{"compound": "Na4Cr3UO14", "space_group": "P-1, #2", "method": "DFT (r2SCAN)", "second-order elastic constant C11 [GPa]": 51.9, "second-order elastic constant C12 [GPa]": 14.7, "second-order elastic constant C13 [GPa]": 22.4, "second-order elastic constant C22 [GPa]": 56.2, "second-order elastic constant C23 [GPa]": 23.1, "second-order elastic constant C33 [GPa]": 68.8}
{"compound": "Zr2Al3Si2", "space_group": "C2/m, #12", "method": "DFT (r2SCAN)", "unscreened Drude ħω_p [eV]": 4.38, "minimum unscreened ħω_p over polarizations [eV]": 4.04, "lowest bulk plasmon energy [eV]": 17.41, "solar absorptance at zero transmittance [%]": 43, "luminous transmittance of a 10 nm thick film [%]": 21, "width of the hyperbolic frequency range [eV]": 0.00}
{"compound": "Mg3ZrCd4", "space_group": "P4/mmm, #123", "method": "DFT (r2SCAN)", "mean atomic volume [Å³ per atom]": 20.9}
{"compound": "BaLa7Mn8O24", "space_group": "Pm-3m, #221", "method": "r2SCAN+U", "nearest-neighbour bond length d(Mn–O) [angstrom]": 1.95, "nearest-neighbour bond length d(La–O) [angstrom]": 2.67, "nearest-neighbour bond length d(Ba–O) [angstrom]": 2.85}
{"compound": "Pr2InGe2", "space_group": "P4/mbm, #127", "method": "DFT (r2SCAN)", "mean atoms-in-molecules (AIM) charge on Pr [e]": 1.39, "mean atoms-in-molecules (AIM) charge on In [e]": -0.38, "mean atoms-in-molecules (AIM) charge on Ge [e]": -1.20}
{"compound": "La8SiTe4S3", "space_group": "R-3m, #166", "method": "r2SCAN+rVV10", "Te 5s-band center vs. EF (occupied states) [eV]": -11.87, "number of electrons in occupied 5p states per Te atom": 4.4, "Te 5p-band center vs. EF (occupied states) [eV]": -3.56, "number of electrons in occupied 3p states per S atom": 4.5, "S 3p-band center vs. EF (occupied states) [eV]": -4.63}
{"compound": "ScNb3Sn2C2", "space_group": "P3m1", "method": "DFT (r2SCAN)", "intensity reflection coefficient at 450 nm [%]": 46, "intensity reflection coefficient at 550 nm [%]": 49, "intensity reflection coefficient at 633 nm [%]": 51, "intensity reflection coefficient at 650 nm [%]": 51}
{"compound": "CsMgAuS2", "space_group": "Cmme, #67", "method": "r2SCAN+SOC", "r²SCAN bandgap including SOC [eV]": 2.22}
{"compound": "ScZrPt6", "space_group": "P4/mmm, #123", "method": "DFT (r2SCAN)", "shear modulus G [GPa]": 103, "Young's modulus of elasticity [GPa]": 268, "Poisson's ratio ν": 0.31, "density ρ [g/cm^3]": 17, "hydrostatic bulk modulus [GPa]": 230, "elastic anisotropy (universal index)": 0.35}
{"compound": "LaOTeS2", "space_group": "P4/nmm, #129", "method": "DFT (r2SCAN)", "Vzz(La) [×10²¹ V/m²]": 9.01, "(Vxx − Vyy)/Vzz at the La site": 0.00, "modulus of the lanthanum nuclear quadrupole coupling e²Qq/h [MHz]": 44.9, "La NQR frequency ν_NQR (highest line) [MHz]": 9.62, "Vzz(O) [×10²¹ V/m²]": 0.98, "(Vxx − Vyy)/Vzz at the O site": 0.00}
{"compound": "NbNiGa", "space_group": "P63/mmc", "method": "DFT (r2SCAN)", "average imaginary part of the interband relative permittivity (800–2500 nm)": 29}
{"compound": "C24H40N2O4", "space_group": "P-1, #2", "method": "r2SCAN+rVV10", "Pugh's ratio B/G": 2.97, "compressional wave velocity [km s⁻¹]": 4.28, "S-wave velocity VS [km s⁻¹]": 2.06, "average sound speed v_avg [km s⁻¹]": 2.32, "θ_Debye [K]": 347, "minimum phonon thermal conductivity [W m-1 K-1]": 1.2}